When the 8-formula-unit BaTiO3 perovskite supercell with 4 Bi substituted for Ba and 4 Sc for Ti (one quasi-random cell, stress-free) is calculated with PBEsol (remark: not checked against measurements), the energy relative to 0.5 perovskite BaTiO3 + 0.5 perovskite BiScO3 is 103.2 meV per formula unit.